Calculations on SrZrO₃ (SZO) in P4/mbm with r2SCAN yield a Bader volume averaged over Sr sites of 16.8 Å3, a Bader volume averaged over Zr sites of 9.8 Å3 and a Bader volume averaged over O sites of 14.4 Å3.

With r2SCAN, we obtain for Y3In5S12 in P21/m a Bader volume averaged over Y sites of 14.4 Å3, a Bader volume averaged over In sites of 16.1 Å3 and a Bader volume averaged over S sites of 27.3 Å3.

With r2SCAN, we obtain for MgNb₂O₆ (magnesium niobate) in Pbcn a Bader volume averaged over Mg sites of 4.7 Å3, a Bader volume averaged over Nb sites of 9.2 Å3 and a Bader volume averaged over O sites of 13.2 Å3.

With r2SCAN+rVV10, we obtain for La2InSb in Cmcm a Bader volume averaged over La sites of 26.2 Å3, a Bader volume averaged over In sites of 38.2 Å3 and a Bader volume averaged over Sb sites of 46.2 Å3.